Computed values

amorphous indium gallium oxide with an atomic In:Ga ratio of 1:5, O atom (bonded to 3 In at 2.07 to 2.09 Å), pristine, quenched model 3 by HSE06 on r2SCAN geometries (remark: such values missed their lab check; a learned potential made the glass) => electric quadrupole coupling constant C_Q of the O-17 nucleus 4.55 MHz
aqueous conversion of [Fe(C2H3O2)2(H2O)4] (octahedral, quintet, ligand bound by 2 carboxyl O) to [Fe(C2H3O2)2(H2O)3] (octahedral, quintet, ligand bound by 3 carboxyl O), balanced by liquid water; ligand, in any protonation state: acetate by LC-ωPBE-D3(BJ)/SMD//B3LYP-D4 with no outer waters (remark: not checked against measurements) => standard Gibbs free energy change at 25 °C -6.3 kJ/mol
free-standing 6-cation-layer film of BCT-ZnO (P42/mnm) with (100) faces, hkl for a 5.5 × 5.5 × 3.3 Å cell, 2×1 in-plane cell, +2 HF per face per 36 Å² by one-shot HSE06 on r2SCAN+rVV10 orbitals and geometries (remark: not checked against measurements; sensitive to the arrangement of H) => change in ionization potential relative to the bare film (from the bulk VBM, averaged over both surfaces) 1.01 eV
α-PbO2 form of TiO2 co-doped on the Ti sublattice with 2 In and 1 W per 16 formula units, most stable configuration found, fully relaxed cell by DFT (LDA) (remark: the same calculation in r2SCAN+rVV10 missed its lab check; the rutile cell can't hold a distortion that may lower it; these methods wrongly put other TiO2 phases below rutile; the α-PbO2-type cell's phonons weren't tested) => energy difference ΔE relative to the rutile structure -46.0 meV per formula unit
hexagonal 2H-MoS2 (P63/mmc) with S sites 2.08% occupied by Se (7.7×10²⁰ dopants/cm³), layered crystal in bulk form, neutral dopant superlattice, r2SCAN+rVV10 cell parameters of the undoped host, SOC excluded by r2SCAN on r2SCAN+rVV10 geometries (remark: not checked against measurements) => free-carrier-to-dopant ratio n_free/N_dop (carriers in host bands) 0.00
amorphous In-Ga-Zn-O (In:Ga:Zn = 2:1:3), O atom (neighbours Zn at 1.92 Å (which has 4 O), Zn at 1.97 Å (4 O), In at 2.19 Å (5 O), In at 2.20 Å (6 O); 2.67 Å from the defect) at an O vacancy holding one H (charge +1; as H on metal; the missing O was bonded to 2 In and 2 Zn; nearest metals Zn at 2.0 Å, In at 2.1 Å, In at 2.4 Å, Zn at 2.5 Å and Zn at 3.5 Å) by LAK on r2SCAN geometries (remark: such values missed their lab check; a learned potential made the glass; the sign means little, as η is near 1) => electric quadrupole coupling constant C_Q of the O-17 nucleus -1.37 MHz, quadrupolar asymmetry parameter ηQ 0.96
zincblende GaP (F-43m), H_i-V_Ga complex, q = -2, C3v by HSE06 at r2SCAN's lattice => d(H–P) at the defect (64-atom host supercell, 1 k-point) 1.417 Å
amorphous InGaZnO4 surface at a coverage of 6.9 OH per nm², N atom (bonded to 2 C and In; accepting an H bond from O) of intact adsorbed In(NMe2)3, areal coverage of 0.86 per square nanometer by HSE06 ΔSCF on r2SCAN+rVV10 geometries (remark: not checked against measurements; one small patch, and a learned potential made the glass; the surface is metastable, as it has a lower form) => core-level N 1s binding-energy shift (relative to N bonded to 2 C and In in gaseous In(NMe2)3) 0.33 eV
wurtzite InN, B_In, charge +1, 1 unpaired electron, off-site B, no free-carrier scattering, 1×10²⁰ cm⁻³, direction-averaged by HSE06 (partly with r2SCAN force constants) + T-matrix and Boltzmann transport (remark: the same calculation in r2SCAN missed its lab check on dopants that give free carriers; the defect's scattering is probably a little low; leaves out scattering by the defect's spin or reorientation; from a small supercell, whose images affect the defect strongly) => phonon thermal conductivity at room temperature with defect-induced force-constant changes but no mass difference 52.7 W/(m·K)
N2O* dissociation to N2* + O* on O/Ru(0001) with an initial coverage of 9.8 O atoms/nm², surface cell area 1.02 nm² by r2SCAN+rVV10//rev-vdW-DF2 (remark: not checked against measurements) => reaction energy for separately adsorbed reactants and products -2.40 eV
GaN (0001) slab carrying 0.75 Cl per top Ga, reaction Ga(OH)* + Cl* + H2O(g) → Ga(OH)2* + HCl(g) at a top Ga atom (originally bonded to 3 N and 2 Cl), 1.05 nm² surface cell by rev-vdW-DF2//r2SCAN+rVV10 (remark: not checked against measurements; the polar slab has an unscreened field) => energy change on ligand uptake 0.27 eV
gas-phase reaction IrBr3 + H2 → IrHBr2 + HBr by CCSD(T)//PBE0-D3(BJ) (remark: not checked against measurements; a ground state's spin is unsure; the program warned about an electronic state) => ΔH_rxn at 298 K -8.0 kJ/mol
ZrC (Fm-3m), vacancy-assisted germanium migration, replacing carbon, with a carbon-site vacancy as its partner by PBEsol on r2SCAN geometries (remark: not checked against measurements; activation energies built on it missed their lab check) => migration barrier in all three dimensions 2.98 eV, energy of the highest solute–vacancy exchange transition state above the lowest-energy solute–vacancy pair 2.93 eV
NiAl (Pm-3m), uniaxial tension along [100] superimposed on a constant hydrostatic pressure of 8 GPa, other stress components relaxed, stress and strain relative to the hydrostatic state by DFT-PBEsol (remark: past the first instability in r2SCAN) => true tensile stress at 37.5% strain 33.6 GPa
amorphous indium gallium oxide with an atomic In:Ga ratio of 1:2, In atom (bonded to 5 O; 3.56 Å from the defect) at interstitial H (charge +1; as a hydroxyl; nearest metals Ga at 2.5 Å, Ga at 2.6 Å, Ga at 2.8 Å, Ga at 2.9 Å and In at 3.1 Å) by HSE06 on r2SCAN geometries (remark: such values missed their lab check, which had only other elements; a learned potential made the glass; includes a lasting rearrangement of the glass) => indium-115 quadrupolar coupling C_Q 225 MHz
the reaction Ir(CH2CHCH2)* → Ir(CH2CHCH)* + H* on Si-terminated IrSi(011) (axes b < a < c) precovered with 15.3 Si per nm², 1.57 nm² cell by RPBE//rev-vdW-DF2 (remark: the surface itself rearranges; the layer is metastable) => reverse activation barrier from the separately adsorbed products 2.10 eV
ordered Hf0.5Zr0.5O2 (Pc), Ta_Hf-Al_Hf complex, polar orthorhombic phase, Hf and Zr in alternate (001) planes, charge -1, spin 1/2, about C1 symmetry, nucleus: Al with 6 O at 1.89 to 2.12 Å, part of the defect, 3.75 Å from the atom with the most spin by DD-PBE0 on HSE06 geometries (remark: the isotropic part lacks core polarization) => a_iso(²⁷Al) 0.24 MHz, ²⁷Al anisotropic hyperfine constant b (A∥ = a + 2b) 0.37 MHz
Zn2SnO4 (P4122) with 12.5% of the Sn sites occupied by Ta (1.5×10²¹ cm⁻³), neutral dopants on a regular lattice, r2SCAN cell of the dopant-free crystal, SOC off by HSE06 on r2SCAN geometries (remark: this method missed its lab check) => calculated ΔEg (undoped host, same electron density, jellium background) -0.165 eV, absorption-edge upshift ΔE (undoped host + jellium, same electron concentration n) 1.274 eV, electron optical mass in the jellium-doped pure host at equal carrier density 0.440 mₑ, unscreened Drude plasma energy with the dopants replaced by jellium at the same free-electron density 2.20 eV
zincblende GaSb, V_Sb, N↑ − N↓ equivalent to 0 μB at q = +1 and 1 μB at q = 0 by DFT-r2SCAN (remark: one charge is never the lowest (negative U); the carrier changes its orbital on the way; one vibration describes it poorly; such barriers missed their lab check, and real ones can be far lower) => classical electron capture barrier at charge +1 from the configuration coordinate diagram 0.03 eV, ΔEb for e⁻ capture (Marcus), initial charge state +1 0.01 eV, classical h⁺ capture barrier (CCD curve crossing, q_initial = 0) 0.01 eV, hole capture barrier from Marcus theory (initial charge state 0) 0.01 eV
A-La2O3, Mn_La, charge 0, spin 2, about C1 symmetry, nucleus: La with 7 O at 2.35 to 2.73 Å, 3.38 Å from the atom with the most spin, mean of 2 alike by DFT-HSE06 (remark: hardly checked against measurements for such a metal; the isotropic part lacks core polarization) => principal ¹³⁹La hyperfine coupling of smallest magnitude 3.31 MHz, intermediate-magnitude principal value of the HFC tensor A(¹³⁹La) 3.79 MHz, largest-magnitude principal value of the ¹³⁹La hyperfine tensor 5.12 MHz
wurtzite AlN (P63mc), Li on Al's site next to Ti on Al's site, charge +1, spin 1, about C1 symmetry, nucleus: Al with 4 N at 1.87 to 1.90 Å, 3.18 Å from the atom with the most spin by PBEsol on HSE06 geometries (remark: the ground state is unsure) => aluminum-27 nuclear quadrupole coupling eQV_zz/h 3.94 MHz, local spin population from Voronoi analysis 0.001 electrons
the aqueous oxidation of the Si-Si bond of SiH2F-SiH3 (a cluster model of silicon) by H2O2 with HF, 3 further explicit waters, etchant at 1 mol/L, its parts already together, one-step oxidation by LC-ωPBE-D3(BJ)/SMD//B3LYP-D4 (remark: this method missed its lab check) => Gibbs free energy barrier at 25 °C (largest rise from the reactants or any preceding minimum) 92.4 kJ/mol, common logarithm of the transition-state theory (TST) rate per bond per second with 1 molar pre-associated etchant at 25 °C -3.4
gas-phase dissociative ionization e⁻ + Pt(OH)(dmap) → Pt(dmap)⁺ + OH + 2 e⁻, dmap: 1-dimethylamino-2-propoxo by PBE0-D3(BJ)//ωB97X-D3(BJ) (remark: not checked against measurements) => 0 K thermochemical threshold energy 10.23 eV
TaC (Fm-3m), substrate-free layer, 2.97 nm thick, parallel to the (111) plane, 23-layer slab, Ta-terminated on both sides by DFT-r2SCAN (remark: not checked against measurements) => energy per atom relative to the bulk crystal at 0 K (excess atoms referenced to Ta metal) 0.093 eV/atom, 0 K surface excess energy per nominal area with a metallic Ta reservoir for off-stoichiometric atoms 1.99 J m-2